Relaxed structures from a DFT study of interstitial C near the interface of amorphous HfO2 on amorphous InGaZn4O7

They can include metastable forms and reference structures, such as a clean host or a free molecule. Learned potentials proposed many of the starting structures, and made any amorphous part.

A periodic cell (CGa11Hf40In11O157Zn44), relaxed in r2SCAN:
264
Lattice="11 0 0 0 11 0 0 0 26.5684" pbc="T T T"
O 4.358 8.583 0.134
O 10.922 7.006 0.375
O 2.958 6.437 0.659
O 9.707 9.399 0.754
In 1.446 2.41 0.882
O 6.742 8.983 0.94
Zn 7.241 7.109 1.048
Zn 0.112 10.694 1.141
O 6.153 5.522 1.292
Zn 5.883 1.743 1.45
O 1.307 4.401 1.477
Zn 2.955 8.316 1.455
O 5.063 10.941 1.54
In 8.044 10.478 1.6
Zn 9.974 7.657 1.909
O 10.832 1.529 2.045
Zn 4.444 6.016 2.002
O 1.659 9.634 2.079
O 7.815 1.438 2.286
Zn 3.317 0.009 2.381
O 2.596 1.792 2.533
O 5.408 3.227 2.574
Zn 5.581 9.142 2.594
O 8.905 4.178 2.682
Zn 6.926 4.381 2.704
O 8.338 7.247 2.74
Ga 9.287 2.402 2.766
O 4.262 7.812 2.913
Zn 1.486 5.298 3.152
O 0.284 6.849 3.298
Ga 0.827 8.628 3.537
O 3.471 5.454 3.615
O 7.062 10.01 3.589
In 3.728 3.248 3.728
O 10.2 9.51 3.661
Zn 0.955 1.934 3.764
In 9.028 5.822 4.129
O 4.046 10.603 4.155
Zn 5.845 0.315 4.417
O 1.705 3.639 4.379
O 9.982 2.016 4.517
Zn 8.32 8.877 4.543
O 7.085 4.98 4.614
Ga 3.623 7.057 4.682
O 2.235 8.448 4.693
Zn 10.162 0.087 4.761
O 5.035 2.128 5.046
O 1.318 0.394 5.149
Ga 2.781 10.108 5.331
Zn 6.361 3.457 5.47
O 8.323 7.314 5.658
O 5.084 7.474 5.733
O 10.133 5.093 5.78
Zn 1.122 4.794 5.885
O 8.806 10.575 6.033
Zn 9.601 3.206 6.078
Zn 6.541 6.233 6.101
O 2.53 6.128 6.237
O 0.092 8.919 6.233
O 5.992 10.933 6.434
Ga 1.203 1.439 6.7
O 7.791 2.572 6.739
Zn 4.67 1.399 6.79
C 0.369 7.946 6.825
Zn 5.427 9.053 6.784
Ga 7.613 0.693 6.938
O 0.501 3.105 6.918
O 5.39 4.545 6.89
O 3.348 9.527 7.011
In 9.434 6.607 7.371
O 2.872 1.188 7.473
Zn 3.755 5.277 7.509
Zn 2.276 7.722 7.669
Zn 9.688 10.14 7.734
O 0.181 0.393 7.822
O 7.614 5.637 7.959
In 6.647 3.722 8.422
O 6.373 8.43 8.403
O 5.317 2.061 8.51
Ga 2.699 10.54 8.561
O 8.122 0.277 8.67
Zn 0.655 3.932 8.734
O 10.626 5.55 8.778
O 9.427 8.511 8.756
O 2.631 4.204 8.901
O 3.616 6.927 8.885
O 1.6 9.118 8.998
Zn 3.367 2.439 9.234
Zn 4.67 8.454 9.521
Ga 0.321 1.018 9.558
In 6.739 6.525 9.643
O 4.214 10.326 9.698
Zn 5.567 0.807 9.932
O 2.112 0.885 9.938
O 10.674 2.668 9.865
In 7.658 9.42 9.86
O 5.381 4.938 10.062
In 10.962 8.965 10.316
Zn 8.367 1.426 10.357
O 7.424 3.17 10.409
In 3.332 5.541 10.483
Ga 10.288 5.933 10.51
O 10.221 10.922 10.472
O 8.436 6.17 10.913
O 6.056 8.053 10.925
O 6.941 0.091 11.049
O 4.218 2.113 11.034
O 0.552 7.133 11.084
Zn 5.652 3.446 11.396
O 8.926 8.929 11.523
In 3.286 10.965 11.608
Zn 8.427 4.314 11.666
Zn 10.777 2.68 11.831
O 10.423 4.595 11.79
O 1.568 9.8 11.998
O 2.319 4.585 12.085
O 3.718 6.912 12.141
Zn 2.06 7.957 12.18
O 9.091 1.636 12.3
Zn 9.444 10.675 12.273
Zn 2.801 2.671 12.404
Zn 8.297 7.438 12.567
Ga 5.161 7.983 12.643
O 4.745 9.793 12.638
Zn 6.427 10.811 12.927
O 1.047 1.848 12.984
Zn 0.599 5.458 13.101
O 5.154 4.037 13.192
O 6.554 7.041 13.45
O 3.697 0.995 13.46
O 8.183 4.127 13.589
Zn 3.498 5.153 13.622
Zn 1.035 10.886 13.724
O 6.542 1.633 13.781
O 1.386 7.131 13.795
Ga 8.273 2.291 13.867
O 9.533 6.688 13.904
O 10.21 9.99 13.905
Zn 6.488 5.111 14.002
Zn 10.739 8.138 14.327
O 7.169 9.601 14.276
O 2.967 3.244 14.423
Zn 4.099 10.292 14.628
Hf 4.815 2.266 14.684
O 10.944 4.282 14.655
O 4.517 8.216 14.72
O 2.204 9.757 14.906
Hf 1.151 2.71 14.987
O 9.305 1.536 15.189
Hf 9.279 5.265 15.34
O 3.111 5.782 15.443
Hf 2.576 7.737 15.428
Hf 8.734 10.341 15.377
Hf 6.513 7.848 15.543
O 0.962 0.877 15.613
O 7.266 5.903 15.64
O 4.758 0.704 16.014
O 5.114 3.782 16.046
O 8.458 8.358 16.122
O 8.191 3.768 16.242
O 0.638 7.974 16.154
O 7.517 0.477 16.543
O 10.225 10.018 16.645
O 1.836 3.325 16.823
Hf 1.294 10.285 16.867
O 5.369 6.573 17.019
O 5.856 9.113 17.004
Hf 3.39 4.644 17.11
O 9.809 6.027 17.125
Hf 8.722 2.076 17.223
O 2.887 8.775 17.206
Hf 6.598 4.716 17.384
Hf 10.089 8.031 17.462
Hf 5.834 0.073 17.664
O 1.936 0.701 18.082
O 10.242 3.518 18.061
Hf 4.455 7.922 18.194
O 10.141 1.04 18.303
O 7.228 2.854 18.335
O 2.961 6.221 18.312
Hf 0.9 2.31 18.508
O 4.877 4.266 18.504
O 0.316 9.381 18.638
O 7.675 5.816 18.749
O 8.735 8.648 18.913
O 7.476 0.274 19.005
O 4.736 9.869 18.976
O 5.075 1.482 19.21
O 2.3 3.785 19.241
Hf 9.559 5.107 19.181
O 0.264 6.819 19.302
Hf 9.344 10.592 19.537
O 5.616 7.394 19.826
Hf 4.176 3.221 20.084
Hf 1.826 5.661 20.075
Hf 7.188 1.966 20.318
Hf 7.639 7.665 20.285
O 8.627 3.614 20.379
Hf 1.065 8.764 20.359
O 0.614 1.989 20.512
O 2.376 10.316 20.507
O 2.744 7.565 20.597
Hf 4.336 10.956 20.556
O 10.928 4.65 20.728
O 8.96 1.086 20.853
O 8.955 6.385 20.941
O 10.862 10.339 21.025
O 5.879 3.386 21.123
O 3.314 1.658 21.189
O 3.587 5.018 21.167
O 8.314 9.495 21.265
O 6.137 0.498 21.442
Hf 9.988 2.713 21.557
Hf 4.663 7.34 21.651
Hf 1.562 0.695 21.806
O 4.665 9.418 21.89
O 10.938 7.982 22.011
O 6.665 7.965 22.154
O 1.398 5.928 22.275
Hf 10.208 5.862 22.456
O 5.724 5.844 22.638
O 7.841 2.499 22.685
Hf 6.529 10.015 22.735
Hf 9.814 9.852 22.773
O 10.825 1.129 22.929
O 1.708 9.691 22.925
O 1.735 3.284 22.982
Hf 6.53 4.025 22.987
Hf 2.982 4.694 23.12
O 10.286 3.899 23.197
O 3.536 7.208 23.346
O 8.245 5.435 23.448
Hf 1.508 7.701 23.412
O 4.603 3.449 23.65
O 8.236 10.844 23.57
O 8.792 8.223 23.712
O 2.306 1.004 23.772
Hf 7.065 7.038 24.065
O 5.691 0.561 24.251
O 10.929 6.681 24.358
Hf 0.532 2.455 24.459
O 6.003 8.852 24.522
O 10.79 9.608 24.609
Hf 7.749 1.468 24.678
Hf 4.03 1.851 24.864
Zn 9.114 4.101 24.89
O 2.467 5.609 24.871
Hf 1.819 10.392 24.917
O 7.165 3.526 24.997
O 9.552 2.024 25.108
O 5.567 6.07 25.243
O 2.128 8.388 25.255
Hf 3.885 7.12 25.458
Hf 9.826 8.057 25.528
O 2.332 2.835 25.624
O 10.946 4.063 25.721
O 3.614 10.966 25.746
O 8.144 7.009 25.878
Hf 5.528 10.161 26.09
O 0.845 0.693 26.159
O 7.249 0.369 26.349
Zn 5.874 4.351 26.278
O 5.062 2.556 26.392
Hf 1.114 5.529 26.402

A periodic cell (CGa11Hf40In11O157Zn44, charge +1, net moment 1 μB), relaxed in r2SCAN:
264
Lattice="11 0 0 0 11 0 0 0 26.5684" pbc="T T T"
O 4.348 8.743 0.051
O 2.937 6.563 0.596
O 10.963 7.196 0.58
In 1.423 2.651 0.805
O 6.758 8.934 0.896
O 9.75 9.526 0.948
Zn 7.326 7.103 1.127
Zn 0.129 10.873 1.083
O 5.444 0.12 1.327
Zn 2.846 8.452 1.336
O 1.304 4.6 1.441
O 6.14 5.555 1.358
Zn 5.984 1.982 1.463
In 7.951 10.529 1.537
Zn 3.519 0.366 1.585
Zn 4.362 6.036 1.896
O 10.851 1.676 1.971
O 1.81 9.995 1.97
O 7.834 1.517 2.087
Zn 10.192 7.951 2.229
O 2.638 1.933 2.357
Zn 5.497 9.279 2.441
O 8.892 4.188 2.573
Ga 9.263 2.423 2.693
Zn 6.915 4.46 2.747
O 4.239 7.864 2.741
O 8.431 7.223 2.833
O 5.52 3.183 2.882
Zn 1.504 5.243 3.211
O 7.047 10.004 3.549
O 4.025 10.61 3.501
O 3.466 5.477 3.605
Zn 0.893 1.957 3.657
O 0.103 6.499 3.694
In 3.7 3.189 3.773
Ga 2.323 10.11 3.826
O 10.277 9.134 3.959
In 9.101 5.633 4.09
Zn 8.212 8.642 4.32
Zn 5.659 0.166 4.418
O 9.837 1.902 4.442
O 1.679 3.573 4.37
Ga 3.751 7.173 4.429
O 2.187 8.369 4.53
O 7.183 4.803 4.695
Zn 10.028 10.955 4.669
O 1.182 0.315 4.809
Ga 0.416 7.905 4.862
O 4.88 1.94 5.134
Zn 6.287 3.247 5.405
O 5.121 7.371 5.609
Zn 0.976 4.594 5.928
O 9.962 4.946 5.908
O 7.972 7.441 5.871
Zn 9.507 3.017 6.092
Zn 6.439 5.967 6.106
O 8.888 10.411 6.125
C 3.774 9.38 6.188
O 6.073 10.693 6.353
Ga 1.201 1.15 6.533
O 2.162 5.982 6.476
Zn 6.413 8.674 6.506
O 10.965 7.869 6.618
O 7.701 2.398 6.737
Zn 4.622 1.075 6.83
O 0.48 2.835 6.855
O 5.282 4.447 6.862
Ga 7.673 0.506 6.954
O 3.449 8.904 7.172
O 2.801 0.597 7.267
In 9.342 6.562 7.354
Zn 10.122 9.524 7.392
Zn 3.634 5.237 7.489
O 0.081 0.228 7.681
Zn 1.546 7.202 7.941
O 7.598 5.449 7.989
In 6.519 3.572 8.407
O 6.369 8.265 8.401
O 5.116 1.929 8.508
Zn 0.642 3.864 8.641
O 10.858 5.699 8.687
Ga 2.461 10.45 8.735
O 7.629 0.236 8.765
O 9.354 8.374 8.804
O 2.582 4.078 8.921
O 3.403 6.822 8.937
O 1.366 9 8.854
Zn 3.316 2.358 9.327
Ga 0.119 0.995 9.366
Zn 4.609 8.293 9.399
In 6.724 6.392 9.646
O 4.093 10.185 9.65
Zn 5.686 0.479 9.651
O 1.94 0.886 9.84
O 10.582 2.665 9.757
In 7.662 9.312 9.862
O 5.333 4.82 10.046
Zn 8.223 1.317 10.449
O 7.347 3.083 10.406
Ga 10.327 5.905 10.445
In 10.875 8.965 10.382
O 10.069 10.926 10.391
In 3.305 5.447 10.508
O 8.47 6.109 10.854
O 6.02 7.961 10.866
O 4.087 2.03 11.113
O 0.533 7.127 11.088
O 6.856 10.965 11.126
Zn 5.601 3.306 11.414
Zn 8.439 4.236 11.603
O 8.932 8.897 11.553
In 3.359 10.962 11.633
Zn 10.773 2.61 11.745
O 10.438 4.539 11.697
O 1.596 9.789 11.906
O 2.271 4.563 12.108
O 3.72 6.846 12.169
Zn 2.077 7.936 12.159
O 9.072 1.609 12.307
Zn 9.417 10.66 12.299
Zn 2.731 2.65 12.437
Zn 8.325 7.361 12.542
Ga 5.173 7.93 12.59
O 4.738 9.723 12.644
O 1 1.803 12.977
Zn 6.4 10.772 12.999
Zn 0.552 5.441 13.076
O 5.136 3.997 13.19
O 6.577 7.033 13.421
O 3.699 0.918 13.536
O 8.178 4.101 13.534
Zn 3.478 5.122 13.633
Zn 1.052 10.862 13.715
O 6.538 1.618 13.81
O 1.398 7.111 13.771
Ga 8.272 2.274 13.89
Zn 6.483 5.093 13.946
O 9.58 6.637 13.851
O 10.228 9.963 13.911
Zn 10.752 8.103 14.34
O 7.187 9.594 14.335
O 2.946 3.2 14.412
O 10.928 4.242 14.625
Hf 4.803 2.238 14.709
Zn 4.103 10.246 14.667
O 4.546 8.198 14.758
O 2.191 9.721 14.881
Hf 1.131 2.675 15.001
O 9.33 1.515 15.195
Hf 9.265 5.229 15.298
Hf 2.595 7.705 15.399
Hf 8.783 10.293 15.428
O 3.102 5.747 15.463
Hf 6.541 7.84 15.542
O 0.98 0.844 15.64
O 7.253 5.875 15.597
O 4.783 0.686 16.054
O 5.09 3.763 16.072
O 8.511 8.305 16.112
O 8.173 3.73 16.198
O 0.665 7.917 16.152
O 7.571 0.438 16.592
O 10.272 9.96 16.712
O 1.841 3.294 16.824
Hf 1.331 10.241 16.883
O 5.395 6.563 17.025
O 5.915 9.092 17.049
Hf 3.375 4.638 17.146
O 9.783 5.972 17.072
Hf 8.748 2.071 17.224
O 2.93 8.766 17.164
Hf 6.597 4.711 17.355
Hf 10.16 7.947 17.498
Hf 5.859 0.061 17.688
O 1.95 0.655 18.123
O 10.257 3.484 18.05
Hf 4.483 7.932 18.178
O 10.156 1.009 18.317
O 7.262 2.869 18.337
O 2.968 6.239 18.355
Hf 0.916 2.272 18.514
O 4.898 4.296 18.512
O 7.695 5.844 18.741
O 0.468 9.249 18.674
O 8.787 8.637 18.906
O 4.71 9.893 18.988
O 7.468 0.269 19.061
O 5.122 1.508 19.24
O 2.313 3.808 19.221
Hf 9.593 5.09 19.151
O 0.179 6.64 19.183
Hf 9.33 10.591 19.568
O 5.586 7.364 19.83
Hf 4.194 3.26 20.089
Hf 1.803 5.674 20.069
Hf 7.648 7.585 20.196
Hf 7.204 1.998 20.331
O 8.645 3.63 20.384
O 0.612 2.007 20.52
Hf 1.134 8.893 20.473
Hf 4.397 0.004 20.588
O 2.691 7.548 20.687
O 2.431 10.389 20.682
O 10.926 4.648 20.774
O 8.974 1.122 20.861
O 8.973 6.362 20.931
O 10.845 10.383 21.041
O 5.897 3.444 21.128
O 3.362 1.726 21.179
O 3.524 4.966 21.255
O 8.343 9.47 21.253
O 6.176 0.533 21.503
Hf 9.991 2.751 21.565
Hf 4.683 7.332 21.682
O 4.804 9.395 21.814
Hf 1.618 0.851 21.896
O 10.947 7.945 22.048
O 6.754 7.844 22.098
O 1.37 5.89 22.36
Hf 10.187 5.89 22.457
Hf 6.726 9.899 22.56
O 7.851 2.56 22.681
O 5.654 5.872 22.772
O 1.646 3.075 22.879
Hf 9.95 9.886 22.869
O 10.856 1.122 23.037
Hf 6.487 4.058 22.999
O 1.441 9.724 22.996
Hf 2.837 4.55 23.149
O 10.27 3.939 23.24
O 3.565 7.498 23.382
O 8.245 5.481 23.455
Hf 1.519 7.681 23.469
O 8.287 10.913 23.451
O 4.557 3.473 23.667
O 2.609 0.866 23.753
O 8.827 8.303 23.801
Hf 7.117 7.083 24.12
O 6.101 8.932 24.41
O 5.653 0.749 24.455
Hf 0.387 2.549 24.523
O 10.942 6.77 24.526
Hf 7.755 1.476 24.597
O 2.443 5.762 24.784
O 10.714 9.773 24.812
Zn 9.039 4.206 24.947
Hf 4.036 1.941 24.975
O 7.097 3.556 24.994
Hf 1.776 10.479 24.952
O 9.478 2.163 25.183
O 5.606 6.213 25.342
O 2.073 8.492 25.316
Hf 3.913 7.237 25.422
O 2.272 3.02 25.47
Hf 9.824 8.162 25.684
O 10.897 4.201 25.775
O 8.206 6.988 25.933
Hf 5.633 10.232 25.991
O 3.515 0.159 26.051
O 7.497 0.171 26.131
O 0.813 0.911 26.08
Zn 5.881 4.469 26.269
Hf 1.063 5.739 26.358
O 4.944 2.783 26.562

A periodic cell (CGa11Hf40In11O157Zn44, charge +2), relaxed in r2SCAN:
264
Lattice="11 0 0 0 11 0 0 0 26.5684" pbc="T T T"
O 4.329 8.777 0.122
O 2.902 6.647 0.641
O 10.944 7.227 0.584
In 1.411 2.675 0.793
O 6.757 8.96 0.91
O 9.772 9.579 0.967
Zn 7.332 7.126 1.136
Zn 0.155 10.912 1.146
O 5.447 0.142 1.323
Zn 5.991 2.008 1.392
O 1.339 4.622 1.449
O 6.143 5.572 1.354
Zn 3.526 0.394 1.547
Zn 2.868 8.508 1.457
In 7.962 10.556 1.518
Zn 4.364 6.072 1.819
O 7.822 1.552 2.032
O 10.812 1.754 1.975
O 1.832 10.046 2.13
Zn 10.159 7.994 2.217
O 2.608 1.926 2.357
Zn 5.513 9.321 2.453
O 8.861 4.269 2.6
Ga 9.203 2.499 2.666
Zn 6.882 4.477 2.758
O 8.411 7.316 2.83
O 4.301 7.861 2.829
O 5.533 3.15 2.857
Zn 1.52 5.282 3.213
O 4.097 10.703 3.524
O 3.547 5.407 3.555
O 7.08 10.069 3.566
Zn 0.757 2.17 3.652
In 3.698 3.171 3.711
O 0.095 6.518 3.657
Ga 2.347 10.469 3.942
O 10.357 9.207 3.958
In 9.024 5.729 4.144
Zn 5.736 0.309 4.355
O 9.72 1.958 4.426
O 1.701 3.65 4.383
Ga 3.996 6.968 4.445
Zn 8.164 8.698 4.409
Zn 10.012 0.025 4.654
O 7.122 4.821 4.705
O 1.087 0.603 4.799
Ga 0.308 7.88 4.842
O 2.307 7.936 4.783
O 4.867 2.001 5.127
Zn 6.254 3.298 5.435
C 2.588 9.112 5.411
O 8.281 7.238 5.696
O 5.242 7.319 5.686
O 9.98 4.926 5.884
Zn 0.949 4.593 5.969
Zn 9.453 3.049 6.088
O 8.864 10.401 6.085
Zn 6.602 5.996 6.224
O 5.996 10.757 6.332
O 3.1 9.062 6.525
Ga 1.158 1.227 6.563
O 2.191 5.853 6.596
O 0.056 7.894 6.622
Zn 5.867 8.851 6.628
Zn 4.606 1.15 6.82
O 7.68 2.381 6.751
Ga 7.651 0.485 6.942
O 0.413 2.864 6.897
O 5.33 4.433 6.912
O 2.791 0.737 7.249
In 9.44 6.538 7.37
Zn 10.114 9.523 7.354
Zn 3.676 5.137 7.55
O 0.107 0.197 7.68
Zn 1.814 7.337 7.799
O 7.618 5.466 7.989
In 6.546 3.555 8.436
O 6.399 8.263 8.364
O 5.146 1.924 8.518
Ga 2.542 10.441 8.588
O 7.651 0.204 8.743
Zn 0.644 3.836 8.687
O 10.742 5.564 8.723
O 9.397 8.358 8.77
O 1.485 8.984 8.828
O 3.519 6.809 8.916
O 2.59 4.044 8.978
Zn 3.331 2.321 9.336
Ga 0.175 0.93 9.39
Zn 4.644 8.299 9.418
O 4.152 10.181 9.536
Zn 5.722 0.47 9.653
In 6.733 6.373 9.659
O 1.998 0.804 9.82
O 10.619 2.588 9.789
In 7.711 9.29 9.846
O 5.356 4.796 10.054
In 10.947 8.923 10.336
Zn 8.27 1.29 10.443
O 7.372 3.051 10.399
O 10.09 10.859 10.368
In 3.317 5.447 10.512
Ga 10.32 5.871 10.471
O 6.057 7.954 10.849
O 8.462 6.074 10.871
O 0.579 7.081 11.033
O 4.116 1.993 11.107
O 6.903 10.935 11.107
Zn 5.618 3.276 11.421
O 8.974 8.839 11.522
Zn 8.448 4.208 11.617
In 3.339 10.938 11.584
O 10.447 4.506 11.717
Zn 10.786 2.579 11.767
O 1.591 9.753 11.878
O 2.298 4.538 12.11
O 3.735 6.845 12.134
Zn 2.082 7.911 12.16
O 9.091 1.562 12.302
Zn 9.435 10.601 12.28
Zn 2.759 2.621 12.442
Zn 8.331 7.345 12.549
Ga 5.18 7.922 12.593
O 4.742 9.713 12.566
O 1.026 1.773 12.975
Zn 6.395 10.757 12.977
Zn 0.567 5.406 13.09
O 5.144 3.98 13.182
O 6.581 7.011 13.409
O 3.713 0.894 13.51
O 8.178 4.066 13.533
Zn 3.487 5.09 13.642
Zn 1.048 10.846 13.716
O 6.54 1.597 13.785
O 9.588 6.612 13.847
O 1.403 7.083 13.759
Ga 8.279 2.238 13.881
O 10.232 9.937 13.905
Zn 6.489 5.072 13.952
Zn 10.755 8.079 14.342
O 7.195 9.578 14.309
O 2.959 3.173 14.414
O 10.933 4.216 14.627
Zn 4.094 10.237 14.64
Hf 4.813 2.217 14.707
O 4.551 8.199 14.708
O 2.188 9.699 14.86
Hf 1.143 2.656 15.007
O 9.334 1.494 15.192
Hf 9.27 5.21 15.301
Hf 2.597 7.693 15.39
Hf 8.785 10.277 15.422
O 3.111 5.735 15.453
Hf 6.545 7.83 15.534
O 0.987 0.827 15.636
O 7.258 5.864 15.591
O 4.778 0.67 16.044
O 5.096 3.75 16.064
O 0.672 7.887 16.145
O 8.507 8.295 16.108
O 8.173 3.715 16.194
O 7.569 0.422 16.584
O 10.283 9.941 16.698
O 1.843 3.285 16.825
Hf 1.34 10.23 16.884
O 5.387 6.557 17.009
O 5.911 9.083 17.037
Hf 3.377 4.633 17.146
O 9.782 5.961 17.069
O 2.942 8.76 17.142
Hf 8.743 2.057 17.221
Hf 6.597 4.701 17.351
Hf 10.167 7.936 17.497
Hf 5.853 0.051 17.68
O 1.944 0.65 18.123
O 10.25 3.475 18.054
Hf 4.484 7.923 18.173
O 10.153 0.996 18.31
O 7.259 2.863 18.332
O 2.965 6.238 18.351
Hf 0.91 2.269 18.516
O 4.895 4.291 18.509
O 7.689 5.843 18.734
O 0.489 9.232 18.661
O 8.794 8.634 18.907
O 4.706 9.888 18.981
O 7.457 0.27 19.054
Hf 9.585 5.087 19.149
O 5.114 1.51 19.237
O 2.306 3.811 19.223
O 0.17 6.633 19.178
Hf 9.314 10.593 19.566
O 5.579 7.36 19.832
Hf 4.185 3.265 20.094
Hf 1.797 5.678 20.069
Hf 7.641 7.589 20.195
Hf 7.193 2.001 20.322
O 8.633 3.635 20.383
O 0.6 2.014 20.523
Hf 1.127 8.9 20.471
Hf 4.389 0.005 20.58
O 2.678 7.551 20.691
O 2.422 10.395 20.68
O 10.916 4.656 20.783
O 8.962 1.128 20.857
O 8.96 6.363 20.931
O 10.831 10.387 21.031
O 5.892 3.449 21.128
O 3.356 1.728 21.178
O 8.325 9.474 21.25
O 3.519 4.979 21.261
O 6.167 0.535 21.5
Hf 9.975 2.758 21.566
Hf 4.673 7.335 21.686
O 4.793 9.397 21.81
Hf 1.611 0.859 21.89
O 10.931 7.953 22.05
O 6.742 7.848 22.103
O 1.36 5.903 22.378
Hf 10.179 5.9 22.453
Hf 6.711 9.903 22.559
O 7.854 2.571 22.685
O 5.644 5.88 22.793
O 1.652 3.104 22.883
Hf 9.936 9.896 22.861
O 10.852 1.138 23.041
Hf 6.483 4.066 22.993
O 1.419 9.742 22.989
O 10.266 3.949 23.248
Hf 2.837 4.581 23.164
O 3.551 7.505 23.386
O 8.273 10.923 23.443
O 8.239 5.494 23.464
Hf 1.508 7.703 23.467
O 4.553 3.486 23.662
O 2.595 0.88 23.753
O 8.803 8.322 23.804
Hf 7.098 7.089 24.125
O 6.055 8.931 24.421
O 5.645 0.765 24.46
Hf 0.378 2.578 24.512
O 10.937 6.796 24.539
Hf 7.755 1.49 24.588
O 2.448 5.789 24.825
O 10.696 9.793 24.808
Hf 1.748 10.503 24.949
Hf 4.023 1.954 24.956
O 7.086 3.568 24.995
Zn 9.03 4.222 24.956
O 9.473 2.179 25.188
O 2.074 8.53 25.307
O 5.574 6.249 25.363
Hf 3.891 7.298 25.44
O 2.258 3.031 25.463
Hf 9.811 8.182 25.677
O 10.892 4.223 25.794
O 8.192 7.009 25.937
Hf 5.626 10.245 25.991
O 3.503 0.175 26.053
O 7.492 0.171 26.116
O 0.812 0.918 26.122
Zn 5.864 4.495 26.249
Hf 1.048 5.771 26.37
O 4.912 2.817 26.548
